Simulation summary

| formula | space group | functional | electronic DOS in a window of about ±0.4 eV centered on the Fermi energy [states/eV per atom] |
|---|---|---|---|
| δ-LiV2O5 | Cmcm | RPBE | 0.254 |